Calculated properties

With HSE06, we obtain for Ta2RuAl [Immm] a calculated energy band gap of 0.0 eV.
Calculations on AlAsO4 [Cmcm] with DD-r²SCANH yield a calculated energy band gap of 7.0 eV.
Calculations on cubic VW [Pm-3m, #221] with HSE06 yield a calculated energy band gap of 0.0 eV.
Calculations on trigonal MgZn3Se2Te2 [P3m1, #156] (pressurized to 8 GPa) with HSE06 yield a calculated energy band gap of 2.0 eV.